- MnFeGa (Pnma, #62), (210) surface plane: RPBE (remark: on (210), next to Fe, Ga and Mn) dissociative adsorption barrier of gas-phase N2 (RPBE) 1.53 eV, final-state energy E_FS for N2 dissociation (adjacent fragments, RPBE) -0.02 eV, N2 dissociation TS energy (RPBE) 1.527 eV
- Li2PbGeS4 (I-42m, #121): DD-r²SCANH with spin-orbit coupling excess of the smallest direct bandgap over the fundamental bandgap at the DD-r2SCANH level 0.06 eV
- BiScSe3 (P21/m, #11), neutral V_Bi, Bi-rich: r²SCAN energy of formation 2.42 eV
- CaPtSi2 (Cmcm, #63): r²SCAN volume per atom 18.6 Å³/atom
- Sn11RuO24 (Pmmm): r²SCAN shear elastic modulus 100 GPa, Young's modulus 258 GPa
- Ti5GaSb2 (I4/mcm, #140): r²SCAN volume per atom 17.6 Å³/atom
- LaGaSe2 (R-3m, #166), (0001) surface plane: r²SCAN+rVV10 semilocal IP 4.63 eV, electron affinity E_ea calculated with a semilocal XC functional 3.44 eV
- InAsS4 (I-4, #82), H_i: r²SCAN, against HSE06's band edges (remark: relaxed again to a volume 9% larger than its try's) donor ionisation energy (E_C − E_D) 1.32 eV, deepest defect level measured from the nearest band edge 1.32 eV, acceptor ionization energy ΔE_A from the valence band edge 1.72 eV, formation energy of H_i⁺ at the VBM -0.54 eV
- Mg2Al2Se5 (P-3m1, #164): rev-vdW-DF2 heat of formation -1.05 eV/atom
- NaTa3N5 (Cmcm, #63), compare: mixture: LDA against the same mixture relaxed again formation energy with respect to competing phases (LDA) 23 meV atom⁻¹
- Chevrel-phase lanthanum molybdenum sulfide: r²SCAN volume per atom 18.8 Å³/atom
- Hf8Zr7WO32 (P1, #1): r²SCAN volume per atom 11.2 Å³/atom
- clinosafflorite (cobalt diarsenide): r²SCAN heat of formation -0.28 eV/atom; vs observed: formation enthalpy = -92.1 kJ/mol
- Hf2CoAl3 (P63/mmc, #194): r²SCAN magnetization M 0.28 μ_B/atom
- Sc5TlGa2 (I4/mcm, #140): r²SCAN volume per atom 21.8 Å³/atom
- TiCuSi (Pnma), (210) surface: RPBE (remark: on (210), N next to Ti, H to Cu, Si and Ti) final-state energy E_FS for NH3 dissociation (adjacent fragments, RPBE) -0.31 eV
- PtGeSe (Pca21): a search for surface states (r²SCAN) calculated surface E_g with a semi-local functional 0.43 eV
- Fe8Ni (C2/m, #12), (010) surface plane: r²SCAN workfunction 4.84 eV
- SrMg2Cl6 (P-31m, #162): r²SCAN+rVV10 compression modulus 39 GPa
- CuAu-I-type platinum manganese, (101) surface plane: RPBE RPBE-calculated hydrogen adsorption energy ΔE_H* -0.40 eV, ΔE_ads(CH3) at the RPBE level 0.82 eV, ΔE_H* − ΔE_CH3* from RPBE -1.22 eV
- AcTiO3 (Pm-3m, #221): r²SCAN+rVV10 calculated VBM–CBM gap 0.00 eV
- ordered Rb0.5Na2.5Bi (Immm, #71): r²SCAN+rVV10 heat of formation -0.44 eV/atom
- Dy3WO6(BO3) (P63, #173): r²SCAN volume per atom 11.8 Å³/atom
- Pr4Cu3Bi8 (P-42m), (001) surface: r²SCAN γ_surf 0.69 J m-2
- kusachiite (bismuth cuprate): r²SCAN+rVV10 magnetization M 0.00 μ_B/atom
- hexagonal GST147 (P-3m1, #164), (0001) surface plane: the study of adsorption in HSE06 (starting from r²SCAN+rVV10's structures) (remark: at this coverage) HSE06 adsorption energy of H 0.65 eV
- Lu2ZrO5 (C2/c, #15): r²SCAN surface energy weighted by Wulff facet area fractions 1.345 J m-2, percentage area of the main crystallographic form in the equilibrium habit 36 %, flatness of the equilibrium crystal habit 1.15, equilibrium crystal shape (ECS) elongation 1, sphericity of the equilibrium crystal shape 0.92, 5 nm particle formation energy -3.614 eV/atom
- CuGa5O8 (F-43m, #216), (100) surface plane: r²SCAN+rVV10 workfunction 3.77 eV
- PtSnO4 (P2/m, #10): r²SCAN compression modulus 214 GPa
- Zr2Co3Si5 (Ibam, #72), (010) surface plane: r²SCAN workfunction 4.23 eV
- Cu2BeSiTe4 (I-4, #82): r²SCAN+rVV10 compression modulus 62 GPa
- Ca3Ga2O6 (I4/mmm, #139): HSE calculated minimum direct band gap 4.18 eV, calculated band-gap energy (incl. SOC) 3.29 eV, density 4.38 g/cc, E_hull (compound itself excluded from the hull) 86 meV atom⁻¹